DFT (r2SCAN) run on SrMg3SnN4 (space group Cm) finished: powder d = 12.9 pm/V, largest d with pump and harmonic polarised alike = 24.3 pm/V, Miller ratio = 0.126 pm/V
DFT (r2SCAN) run on BH₄NaO₄ (space group P2₁2₁2₁) finished: powder d = 0.10 pm/V, largest d with pump and harmonic polarised alike = 0.13 pm/V, Miller ratio = 0.047 pm/V
DFT (r2SCAN) run on Be₂CuGaTe₄ (space group I4̄2m) finished: powder d = 31.7 pm/V, largest d with pump and harmonic polarised alike = 43.4 pm/V, Miller ratio = 0.070 pm/V
DFT (r2SCAN) run on MgCdTe2 (space group R3m) finished: powder d = 25.2 pm/V, largest d with pump and harmonic polarised alike = 36.0 pm/V, Miller ratio = 0.192 pm/V